First-principles data

formula; space group; system; theory; density of states N(E) averaged over approximately E_F ± 0.2 eV [states/eV per atom]
Pb₂Cd₂SeTe₃; I4/mmm, #139; same cell size and shape as Sn₂Cd₂SeTe₃; DFT-PBEsol; 0.257